Q: What does GGA-PBEsol give for K4Pt2Te3Se (Cm) ((100) plane strained biaxially by +1.6%, remaining dimensions unchanged) (remark: doubtful)?
A: The electron effective mass is 0.39 electron masses.

Q: What does HSE06+D3 give for C6Br6 (P2_1/c) (-0.75% biaxial strain parallel to (100))?
A: The electron effective mass is 0.61 electron masses.

Task: estimate the LDA result for CSe2 (Pa-3).
Answer: electron effective mass 1.38 electron masses

Task: estimate the TASK result for Li3N (P6/mmm).
Answer: electron effective mass 0.34 electron masses

Q: What does AK13 give for SrPbW2O8 (I-4)?
A: The electron effective mass is 1.92 electron masses.

Q: What does LDA give for C8H8OSe2 (P-1) (remark: doubtful)?
A: The electron effective mass is 4.80 electron masses.

Q: What does LDA give for CH3F2NOS (P-1)?
A: The electron effective mass is 1.87 electron masses.

Task: estimate the SCC-DFTB+LJ (tight binding) result for C9H5N (P-1) (under 4 GPa) (remark: doubtful).
Answer: electron effective mass 8.45 electron masses

Task: estimate the r2SCAN+rVV10 result for C3H3IO2 (Cmce) (under 1 GPa).
Answer: electron effective mass 1.80 electron masses

Task: estimate the LAK result for CsRb2Ag3As2 (R-3m).
Answer: electron effective mass 0.36 electron masses

Q: What does GGA-PBEsol give for Rb3SiH7 (P4/mbm)?
A: The electron effective mass is 0.67 electron masses.

Task: estimate the HSEsol result for CsKPb2As2 (P3m1).
Answer: electron effective mass 0.40 electron masses

Task: estimate the r2SCAN+D3(BJ) result for CH6N4O4 (P2_1/c) (under 6 GPa) (remark: doubtful).
Answer: electron effective mass 3.44 electron masses

Q: What does HSE06+D3 give for C7H5NO5 (P-1) (-1.6% biaxial strain parallel to (100)) (remark: doubtful)?
A: The electron effective mass is 2.90 electron masses.

Q: What does r2SCAN+D4 give for P4S9 (P2_1/c) (uniaxially strained by +1% along [100]) (remark: doubtful)?
A: The electron effective mass is 1.68 electron masses.

Task: estimate the rVV10 result for C8H8OS2 (P-1) (+1% biaxial strain in the (001) plane) (remark: doubtful).
Answer: electron effective mass 4.24 electron masses

Task: estimate the WC result for δ-VPO5 (uniaxially strained by +2% along [001]).
Answer: electron effective mass 2.66 electron masses

Task: estimate the GGA-PBEsol result for NaHgSe (C2/m) (uniaxially strained by -1% along [001]) (remark: doubtful).
Answer: electron effective mass 0.21 electron masses

Q: What does optPBE-vdW give for C6H6Se6 (P2_1/c) (fixed C6H6S6 cell) (remark: doubtful)?
A: The electron effective mass is 1.25 electron masses.

Task: estimate the GGA-PBEsol result for MgPb4SSe4 (I4/m) (+0.5% biaxial strain parallel to (001)).
Answer: electron effective mass 0.19 electron masses

Q: What does r²SCAN give for Ag5F4I (I4/m)?
A: The electron effective mass is 0.31 electron masses.

Q: What does r2SCAN+D3(BJ) give for SnSSe (Ima2)?
A: The electron effective mass is 0.61 electron masses.

Task: estimate the r²SCAN result for KBrF2 (R-3m).
Answer: electron effective mass 1.08 electron masses

Task: estimate the GGA-PBEsol result for Hg2Mg3S4Se (R3m) (+3% [11-20]/[0001] shear strain).
Answer: electron effective mass 0.10 electron masses

Q: What does GGA-PBEsol give for Y6ScInN8 (C2/m)?
A: The electron effective mass is 0.26 electron masses.

Task: estimate the r²SCAN result for Sr2MgH6 (P-3m1) (+2% uniaxial strain along [11-20], other dimensions held) (remark: doubtful).
Answer: electron effective mass 0.43 electron masses

Task: estimate the HSE06+D3 result for C18H10Cl2O2Se2 (P-1) (under 2 GPa) (remark: doubtful).
Answer: electron effective mass 4.43 electron masses

Task: estimate the HSE result for paratellurite (TeO2) (+2% biaxial strain parallel to (001)).
Answer: electron effective mass 0.89 electron masses

Q: What does vdW-DF3-opt1 give for Li3AuI4 (Amm2) (fixed Li3AgI4 cell)?
A: The electron effective mass is 0.24 electron masses.

Task: estimate the r2SCAN+rVV10 result for alpha-NiMoO4 ((100) plane strained biaxially by +2.4%, remaining dimensions unchanged) (remark: doubtful).
Answer: electron effective mass 1.93 electron masses

Q: What does r2SCAN+rVV10 give for LaTiNO2 (I2_12_12_1)?
A: The electron effective mass is 1.09 electron masses.

Task: estimate the r2SCAN+D3(BJ) result for InSbS3 (Cmc21).
Answer: electron effective mass 0.36 electron masses